| Formula | Symmetry | Case | experimental value | Method | Remark | Result |
|---|---|---|---|---|---|---|
| monoclinic Mo3TaSe6Te2 | Cm | neutral Se vacancy (V_{Se}) (site 3 of 6), 24-atom simulation cell | - | rVV10 | doubtful: the average over energy may be far from the value at the Fermi level itself, and can even change the other way | DOS within ~0.4 eV of E_F 0.283 states/eV per atom |
| Cu2In2S3Te | C2 | - | - | PET-MAD-S 1.6 (machine-learned potential) | - | B_0 63 GPa |
| Sn3Ge4 | P1 | Mn substituting for Sn (site 2 of 6), 1 in 12 | - | HSE06 | - | DOS within ~0.4 eV of E_F 0.132 states/eV per atom; electron spin polarization in an energy window around E_F 19.70 %; net spin magnetization integrated over the cell 3.948 μ_B; maximum local spin moment 4.306 μ_B |
| monoclinic Mo2W2NbS10 | Cm | 2D slab, 1L nanosheet | - | r2SCAN+D3(BJ) | - | mean nearest-neighbour (NN) spacing 2.407 Å; vertical height h between the lowest and highest atoms 3.121 Å; length of lattice vector a 3.214 Å; cell parameter along the b axis 27.87 Å |
| Mg3Zn4O7 | C2 | neutral Mg vacancy (site 2 of 2), 28-atom cell | - | DSH | - | theoretical gap between the highest occupied and lowest unoccupied levels 2.303 eV; net spin magnetization integrated over the cell 2 μ_B; maximum local spin moment 0.798 μ_B |
| orthorhombic Bi4Zr3Hf | Pmmn | - | - | r2SCAN | - | length of lattice vector a 5.593 Å; cell parameter along the b axis 11.19 Å; unit-cell parameter c 6.591 Å |
| rhombohedral Sn2Pd3Mg2 | R3m | Ag incorporated on the Pd sublattice (Ag_{Pd}) (site 2 of 3), site fraction 1/12 | - | r2SCAN | - | length of lattice vector a 4.535 Å; unit-cell parameter c 21.94 Å; average bond length at the dopant site (11 nearest neighbors) 2.925 Å; per-atom volume change ΔV/V_0 1.154 % |
| monoclinic Cr2GaKO8 | C2/m | neutral Cr vacancy (V_{Cr}), 36-site supercell, all Δμ = 0 relative to the elemental phases | - | r2SCAN | doubtful | E_f 10.7 eV |
| D023 Ag3Mg(100) | - | thickness t = 10.2 Å | - | SCAN+rVV10 | doubtful | DOS within ~0.2 eV of E_F 0.363 states/eV per atom |
| cubic AlRhRuSi | F-43m | neutral Ru-on-Al antisite (Ru_{Al}), 32-atom simulation cell | - | mBEEF | - | DOS within ~0.4 eV of E_F 0.410 states/eV per atom |
| monoclinic CdPbSrO2Cl2 | Cm | neutral Pb-on-Cd antisite (Pb_{Cd}), 28-atom simulation cell | - | HSE06 | - | theoretical maximum gap around the Fermi energy 3.532 eV; theoretical gap between the highest occupied and lowest unoccupied levels 3.532 eV |
| monoclinic Al2Sr3As4 | C2/c | Ni incorporated on the Al sublattice (Ni_{Al}), site fraction 1/8 | - | HSEsol | doubtful | theoretical maximum gap around the Fermi energy 0.436 eV |
| tetragonal InCuPd2(100) | I4/mmm | thickness t = 8.1 Å | - | HSE06 | doubtful: it includes the strain energy of another functional's geometry | surface energy 1.3 J/m² |
| 2H-WS2 | P63/mmc | - | band gap 1.35 eV (indirect) | mTASK | - | theoretical maximum gap around the Fermi energy 1.471 eV; theoretical gap between the highest occupied and lowest unoccupied levels 1.471 eV |
| tetragonal ZnPdF4 | I-4 | neutral Pd vacancy (V_{Pd}), 24-site supercell, all Δμ = 0 relative to the elemental phases | - | r2SCAN | doubtful: it includes the strain energy of another functional's geometry | E_f 2.3 eV |
| In7GaAs7Sb | Cm | Cd substituting for In (site 1 of 5), 1 in 14 | - | PBEsol | - | ΔE_sub 0.6 eV |
| tetragonal IrCr5 | P4/mmm | neutral Cr vacancy (V_{Cr}) (14-fold site), Cr-rich environment, 24 atoms per supercell | - | PBEsol | - | E_f 2.8 eV |
| tetragonal RhVNb2 | P42/mmc | W incorporated on the vanadium sublattice (W_{V}), site fraction 1/8 | - | r2SCAN+SOC | - | DOS within ~0.4 eV of E_F 0.950 states/eV per atom |
| 4Hb-TaS2 | P63/mmc | Cd substituting for Ta (site 2 of 2), 1 in 12 | - | r2SCAN+D3(BJ) | - | length of lattice vector a 3.375 Å; unit-cell parameter c 23.82 Å; average bond length at the dopant site (6 nearest neighbors) 2.673 Å; per-atom volume change ΔV/V_0 2.323 % |
| tetragonal RuMnScSi2 | I-4m2 | neutral Mn-on-Sc antisite (Mn_{Sc}), 25-atom simulation cell | - | PBEsol+DMFT | - | maximum PM-phase persistent d-shell moment 3.823 μ_B; largest instantaneous d-shell magnetic moment 3.926 μ_B |
| ZnO (zinc(II) oxide) | - | Bi incorporated on the Zn sublattice (Bi_{Zn}), site fraction 1/24 | undoped ZnO (P63mc): band gap 3.3 eV (298 K) | PBEsol | - | theoretical maximum gap around the Fermi energy 1.236 eV; theoretical gap between the highest occupied and lowest unoccupied levels 0.000 eV |
| wurtzstannite HgCu2GeS4 | - | Ga incorporated on the Ge sublattice (Ga_{Ge}), site fraction 1/4 | - | PET-OMAD-S (machine-learned potential) | - | ΔE_sub -0.7 eV |
| Pt2AuTe3 | P-3m1 | S substituting for Te, 1 in 18 | - | r2SCAN | - | length of lattice vector a 7.880 Å; unit-cell parameter c 5.269 Å; average bond length at the dopant site (4 nearest neighbors) 2.646 Å; per-atom volume change ΔV/V_0 -0.718 % |
| rhombohedral BiSnAg | R-3m | - | - | PBEsol | - | B_0 44 GPa |